Simulation summary

## LaFe2Si (R3m)
r2SCAN results
lattice constant a: 4.074 Å
lattice constant c: 16.02 Å

## orthorhombic Ge1 O8 Ti1 Zr2 (C222, #21)
r2SCAN results
lattice constant a: 5.459 Å
lattice constant b: 10.16 Å
lattice constant c: 5.460 Å

## wurtzite ZnO (P63mc)
r2SCAN results
lattice constant a: 3.243 Å
lattice constant c: 5.220 Å
measured: a = 3.249, c = 5.207 Å (wurtzite, 298 K, natural zincite)

## murdochite-type Mg6MnO8, substitutional Na impurity at the Mg site (Na_Mg), Na doping level: 16.7%
r2SCAN results
lattice constant a: 8.456 Å
mean distance from the doped site to its 6 nearest neighbours: 2.202 Å
change in volume per atom: 3.349 %

## rhombohedral C1 S2 V2 (R-3m, #166), substitutional Bi impurity at the S site (Bi_S), 1 of 14 replaced
r2SCAN+D3(BJ) results
lattice constant a: 3.051 Å
lattice constant c: 25.87 Å
mean distance from the doped site to its 3 nearest neighbours: 2.923 Å
change in volume per atom: 3.158 %

## monoclinic Al4 Ni1 Sc1 (P21/m, #11), substitutional Ga impurity at the Al site (Ga_Al) (4-fold site), 1 of 16 replaced
r2SCAN results
lattice constant a: 3.958 Å
lattice constant b: 6.516 Å
lattice constant c: 7.691 Å
mean distance from the doped site to its 4 nearest neighbours: 2.469 Å
change in volume per atom: -0.209 %

## orthorhombic Ag1 Br2 Cl2 Li1 Tl2 (Pmm2, #25)
HSE06 results
lattice constant a: 4.316 Å
lattice constant b: 5.413 Å
lattice constant c: 10.07 Å
density: 5.326 g/cm³
mean distance to the nearest neighbour: 2.743 Å
mean distance from Br to its nearest neighbour: 2.719 Å

## ScHfZr2N (P2/m), Bi substituting for Sc, 1 in 6
r2SCAN results
lattice constant a: 4.417 Å
lattice constant b: 4.620 Å
lattice constant c: 4.622 Å
mean distance from the doped site to its 12 nearest neighbours: 3.243 Å
change in volume per atom: 0.192 %

## orthorhombic As1 Ni3 S1 (Pmc21, #26)
r2SCAN results
lattice constant a: 3.637 Å
lattice constant b: 6.478 Å
lattice constant c: 5.843 Å
density: 6.828 g/cm³
mean distance to the nearest neighbour: 2.216 Å
shortest distance between two atoms: 2.185 Å

## tetragonal Al5 Hf1 Ir1 (P4/mmm, #123)
r2SCAN results
lattice constant a: 4.186 Å
lattice constant c: 6.711 Å

## trigonal C5 Si4 W1 (P3m1, #156)
r2SCAN results
lattice constant a: 3.090 Å
lattice constant c: 13.13 Å

## tetragonal Fe1 Mn2 Ni2 Pt1 (P4mm, #99)
r2SCAN results
lattice constant a: 2.794 Å
lattice constant c: 9.913 Å
density: 10.26 g/cm³
mean distance to the nearest neighbour: 2.540 Å
shortest distance between two atoms: 2.498 Å

## CaZn2GaSi (I-4m2), Au substituting for Ga, 1 in 5
r2SCAN results
lattice constant a: 4.037 Å
lattice constant c: 11.16 Å
mean distance from the doped site to its 8 nearest neighbours: 2.711 Å
change in volume per atom: 0.004 %

## monoclinic Al3 N7 Sc4 (C2/m, #12), substitutional Zn impurity at the Al site (Zn_Al) (site 1 of 2), 1 of 9 replaced
r2SCAN results
lattice constant a: 13.52 Å
lattice constant b: 3.051 Å
lattice constant c: 7.471 Å
mean distance from the doped site to its 6 nearest neighbours: 2.216 Å
change in volume per atom: 0.786 %

## tetragonal Co1 Cu2 (I4/mmm, #139), substitutional Fe impurity at the Cu site (Fe_Cu), Fe doping level: 5.56%
PBEsol results
lattice constant a: 2.466 Å
lattice constant c: 10.88 Å
mean distance from the doped site to its 12 nearest neighbours: 2.498 Å
change in volume per atom: -0.054 %

## tetragonal Ga1 Ge1 Mn1 (P4/nmm, #129)
r2SCAN results
lattice constant a: 4.032 Å
lattice constant c: 5.883 Å
measured: a = 3.963, c = 5.895 Å (Cu2Sb type)